Simulation summary

aqueous equilibrium [WO3(H2SiO4)]²⁻ + H4SiO4 + H2O ⇌ [WO2(H2SiO4)(H3SiO4)(OH)(H2O)]²⁻, ligand, in any protonation state: silicate by PBE0-D3(BJ)/SMD//B3LYP-D4 with no outer waters (remark: not checked against measurements, and ωB97M-V/SMD's mean absolute error on binding constants is 9.3 log units) => log K$_{eq}$ at 25 °C 0.7
alpha-quartz SiO$_2$, pair made of hafnium substituting for silicon and nitrogen substituting for oxygen, charge +2, spin 1/2, about C1 symmetry, nucleus: N with 1 O at 1.32 Å, 1 Si at 1.80 Å and 1 Hf at 2.15 Å, part of the defect and with the most spin by HSE06 hybrid DFT => p-orbital spin population in the atom's PAW sphere 0.396 electrons
interstitial H atom in the vicinity of the a-Y$_2$O$_3$/a-SiO$_2$ interface, 3.7 Å from interface 1 in a-Y$_2$O$_3$, bonded to 1 O for q = +1 and to 3 Y for q = -1 by HSE06 hybrid DFT (remark: one site in one model; a metastable level; includes a wider rearrangement of the stack; the H stays a proton, with its electrons on the stack's own atoms; its depth differs with its charge; this method missed its lab check; includes rebonding) => charge transition level above the a-Y$_2$O$_3$ VBM for 0 → +1, at the fixed geometry of the initial charge state 2.13 eV, energy gained by relaxing the defect in charge state +1 from the geometry of charge state 0 2.31 eV, offset ΔQ of the potential energy minima in the configuration coordinate diagram, +1/0 17.8 amu^½ Å
gaseous AsMe2(NEt2), name: (diethylamino)dimethylarsine by binary-encounter-Bethe (BEB) theory on Hartree-Fock orbitals with an ωB97M-V threshold (remark: not checked against measurements) => electron kinetic energy at the ionisation cross-section peak (E$_{peak}$) 72 eV